DFT results

compound & symmetry & experimental value & method & shear modulus [GPa] & Young's modulus [GPa] \\
\hline
Ca3AuN & Pnma & - & DFT-r2SCAN & 29 & 75 \\
Nd$_{2}$BiN & P4/nmm & - & r²SCAN+rVV10 & 27 & 72 \\
Cs$_{2}$CaI$_{4}$ & I4/mmm & - & DFT-r2SCAN & 5 & 14 \\
NaPrO$_{2}$ & I4$_{1}$/amd & - & DFT-r2SCAN & 43 & 110 \\
Tb$_{5}$Cu$_{2}$Bi & I4/mcm & - & DFT-r2SCAN & 22 & 58 \\
tricalcium silicate (Ca$_{3}$SiO$_{5}$) & I4/mcm & Ca3SiO5 (phase not stated): Young's modulus = 135 GPa & DFT-r2SCAN & 67 & 166 \\
Ru$_{2}$BeGe & Fm-3m & - & DFT-r2SCAN & 114 & 296 \\
ordered Mg$_{0.2}$Cd$_{0.8}$Te & P3m1 & - & r²SCAN+rVV10 & 13 & 35 \\
MnFeGaO$_{4}$ & Imma & - & DFT-r2SCAN & 65 & 173 \\
VCr & Pm-3m & - & DFT-PBEsol & 65 & 178 \\
Ti$_{2}$NbZn & Fm-3m & - & DFT-r2SCAN & 39 & 105 \\
In2GeSe4 & C2/m & - & r²SCAN+rVV10 & 24 & 64 \\
SrGaAs & Pnma & - & DFT-r2SCAN & 28 & 69 \\
YZr4N5 & R-3m & - & DFT-r2SCAN & 156 & 385 \\
ordered CdTe$_{0.25}$S$_{0.75}$ & Pmn2$_{1}$ & - & r²SCAN+rVV10 & 15 & 41 \\
calcium ferrite (CaFe$_{2}$O$_{4}$) & Cmcm & - & r²SCAN+U & 91 & 233 \\
ZrFeSi & Pnma & - & DFT-r2SCAN & 97 & 240 \\
CeNiRh$_{2}$B & P4mm & - & DFT-r2SCAN & 37 & 104 \\
CuNb$_{4}$Te$_{2}$Se$_{6}$ & C2/m & - & r²SCAN+D4 & 24 & 62 \\
TaV$_{2}$C$_{2}$ & R-3m & - & DFT-PBEsol & 137 & 348 \\
Sr$_{3}$MgGe$_{2}$O$_{8}$ & C2/c & - & DFT-r2SCAN & 55 & 138 \\
Mn$_{5}$O$_{8}$ & C2/m & - & r²SCAN+U & 60 & 161 \\
ScCo3P2 & C2/m & - & DFT-r2SCAN & 117 & 295 \\
Al$_{2}$SnO$_{5}$ & Cmcm & - & r²SCAN+rVV10 & 87 & 226 \\
Y10Sn4C3 & I4/mmm & - & DFT-r2SCAN & 54 & 133 \\
Ag$_{8}$In$_{3}$ & C2/m & - & DFT-r2SCAN & 21 & 59 \\
Cu7Au5 & C2/m & - & DFT-r2SCAN & 36 & 100 \\
Y3SnSe2 & C2/m & - & DFT-r2SCAN & 43 & 108 \\
ordered Ga$_{0.5}$Al$_{0.5}$Sb & R3m & - & r²SCAN+rVV10 & 33 & 84 \\
Ag2PtF6 & R-3 & - & r²SCAN+D4 & 7 & 20 \\
AgZn$_{2}$GaS$_{4}$ & I-4 & - & DFT-r2SCAN & 28 & 75 \\
Cu$_{2}$ZnSnSe$_{2}$S$_{2}$ & Fmm2 & - & r²SCAN+rVV10 & 29 & 76 \\